Q: What does transition-state theory on HSE06-D3(BJ)//r2SCAN+rVV10 with a ωB97M-V cluster correction give for the reaction H(g) + SiH2Cl* → SiH2* + HCl(g) (abstraction by a radical) at a surface C atom on 4H-SiC(0001̄) passivated with hydrogen except at the sites involved (H on an adjacent C atom, 0.98 nm² surface cell) (remark: r2SCAN+rVV10 missed its lab check on barriers)?
A: The log10 of the barrier-crossing rate in s⁻¹ per vacant site from the gas phase at 1100 °C and 1 Torr is 2.5, the log10 of the barrier-crossing rate in s⁻¹ per vacant site from the gas phase at 1350 °C and 1 Torr is 3.0 and the log10 of the barrier-crossing rate in s⁻¹ per vacant site from the gas phase at 1600 °C and 1 Torr is 3.3.

Q: What does r2SCAN+rVV10 give for α-In₂Se₃-like monolayer Ga₂S₃ (relaxed from an initially polar configuration at a biaxial strain of -4%, lower cations in fourfold and upper cations in sixfold coordination) (remark: not checked against measurements)?
A: The a is 3.449 Å, the height difference h between the uppermost and lowermost atomic planes is 6.05 Å, the height of the middle anion above the metals' mean is 0.308 Å, the vertical 2D polarization (up is positive) is -14.99 pC/m, the out-of-plane electrostatic potential difference Δφ, vacuum above minus below is -1.693 V and the mean in-plane 2D stress (positive if tensile) is -7.71 N/m.

Q: What does r²SCAN give for S at the Σ11 symmetric tilt grain boundary of bcc Mo with boundary plane (113) and tilt axis [11̄0] (solute coverage of one atom per 0.99 nm²) (remark: not checked against measurements)?
A: The FS segregation energy with the solute staying at the site exposed by cleavage, substitutional site in bulk Mo as zero (negative = bound) is -4.53 eV.

Q: What does DD-RSH-CAM + a hydrogenic model with r2SCAN's band mass give for a zinc interstitial in cubic In₄AsP₃ in P4̄3m (atomically ordered alloy) (remark: a lower state may be missing; not converged with the cell's size; this method missed its lab check)?
A: The ε(+/0) − Ev is 1.18 eV and the Ec − ε(+/0) is 0.00 eV.